Simulation summary

VASP (PBEsol) gives aluminum-doped GeO2 with a dopant concentration of 10^15.2 cm⁻³, annealed at 950 °C after growth at 950 °C, an anion share of 1 and a hydrogen partial pressure of 10^0 bar (remark: hydrogen from H2 or its compound with the anion, whichever gives it the lower chemical potential) a Fermi level at 300 K of 0.263 eV, an acceptor level of 0.112 eV and a supersaturation of -2.10 eV.

Our DFT code (r2SCAN) gives Mg-doped (10^16.5 cm⁻³) cubic GaN alloyed with 20% cubic AlN, grown at 1200 °C under 10^−2 bar of hydrogen with an anion share of 1 and then annealed at 600 °C (remark: hydrogen from H2 or its compound with the anion, whichever gives it the lower chemical potential) a Fermi level at 300 K of 0.222 eV.

Our DFT code (r2SCAN) predicts that GaN, doped with 10^15.3 cm⁻³ Mg, grown at 1050 °C with anion share 1 and 10^0 bar of hydrogen, annealed at 1050 °C (remark: hydrogen from H2 or its compound with the anion, whichever gives it the lower chemical potential) has a Fermi level at 300 K of 0.282 eV and an acceptor level of 0.218 eV.

Our DFT code (r2SCAN) predicts that SnO2 doped to 10^16 cm⁻³ with aluminum and grown at 1300 °C with the anion chemical potential a fraction 1 of the way from the anion-poor to the anion-rich limit has a Fermi level at 300 K of 0.233 eV, an acceptor level of 0.200 eV, a log10 of the solubility per cm³ of 19.24 and a supersaturation of -1.21 eV.

VASP (PBEsol) gives ZnO doped to 10^20.2 cm⁻³ with lithium and grown at 1300 °C in 10^0 bar of hydrogen with the anion chemical potential a fraction 1 of the way from the anion-poor to the anion-rich limit (remark: hydrogen from H2 or its compound with the anion, whichever gives it the lower chemical potential) a Fermi level at 300 K of 0.0475 eV, an acceptor level of 0.234 eV, a log10 of the compensating charge per cm³ of 15.42, a log10 of the solubility per cm³ of 21.48 and a supersaturation of -0.772 eV.

VASP (PBEsol) predicts that AlN doped with carbon to 10^15.5 atoms/cm³ and grown at a temperature of 1050 °C (anion share 0) has a Fermi level at 300 K of 1.07 eV, a log10 of the solubility per cm³ of 16.96 and a supersaturation of -0.758 eV.

Our DFT code (r2SCAN) gives GaN doped to 10^15 cm⁻³ with zinc and grown at 980 °C with the anion chemical potential a fraction 1 of the way from the anion-poor to the anion-rich limit a Fermi level at 300 K of 0.303 eV.

VASP (PBEsol) gives GaN with 5% AlN, doped with 10^16.65 cm⁻³ C, grown at 1050 °C with anion share 0 a Fermi level at 300 K of 0.445 eV and an acceptor level of 0.405 eV.